Computed values

KTiTaO5 (space group Pnma) by r2SCANh (remark: without LO-TO splitting) -> top optical phonon 919 cm-1
Ni9MgO10 (space group No. 2) by r2SCAN+U (remark: without LO-TO splitting) -> top optical phonon 553 cm-1